First-principles data

formula & symmetry & system & functional & longest N bond length in the first coordination shell [angstrom] & average strain perpendicular to the loading direction [%] \\
\hline
B2NP & Cm & -0.75% [010] uniaxial strain & r²SCAN+D3(BJ) & 1.543 & 0.120 \\